DFT results

We ran PET-OMat-S (machine-learned potential) on LiScSTe (space group Pmm2) (-2% equibiaxial strain in (001)) and found that its lowest optical phonon at the zone centre (negative if imaginary) is 85.37 cm⁻¹.
When Mg2SiGeO6 (space group R3) is calculated with PET-OMat-S (machine-learned potential), the lowest optical phonon at the zone centre (negative if imaginary) is 227.7 cm⁻¹.
We ran PBEsol on Al2NP (space group P3m1) ((0001) in-plane biaxial strain of +2%, no out-of-plane cell relaxation) and found that its lowest optical phonon at the zone centre (negative if imaginary) is 145.4 cm⁻¹.
When Ni6MoSi6 (space group P6/mmm) is calculated with PBE, the lowest optical phonon at the zone centre (negative if imaginary) is -72.56 cm⁻¹.
We ran PBE on hexagonal-diamond Ge (space group P63/mmc) (+2.4% biaxial strain in the (0001) plane, other dimensions held) and found that its lowest optical phonon at the zone centre (negative if imaginary) is 53.32 cm⁻¹.
When 1T-TaSe2 (space group P-3m1) is calculated with LDA, the lowest optical phonon at the zone centre (negative if imaginary) is 155.4 cm⁻¹.
We ran PBEsol on anatase titanium(IV) oxide (space group I4_1/amd) (+1% equibiaxial strain in (001)) and found that its lowest optical phonon at the zone centre (negative if imaginary) is 122.4 cm⁻¹.
When Ga2SeS (space group R3m) is calculated with LDA, the lowest optical phonon at the zone centre (negative if imaginary) is 64.60 cm⁻¹.
When Sr2RuTiO6 (space group I4/m) is calculated with MACE-MPA-0 (machine-learned potential), the lowest optical phonon at the zone centre (negative if imaginary) is 15.31 cm⁻¹.
When CrMnO4 (space group Cmmm) is calculated with MACE-MPA-0 (machine-learned potential), the lowest optical phonon at the zone centre (negative if imaginary) is 102.5 cm⁻¹.
We ran PET-OMat-S (machine-learned potential) on NaGaSe2 (space group I4/mcm) and found that its lowest optical phonon at the zone centre (negative if imaginary) is 55.05 cm⁻¹.
We ran rigid-ion Morse (force field) on Ruddlesden-Popper Sr2TiO4 (space group I4/mmm) (-1.5% biaxial strain in the (100) plane) and found that its lowest optical phonon at the zone centre (negative if imaginary) is 110.5 cm⁻¹.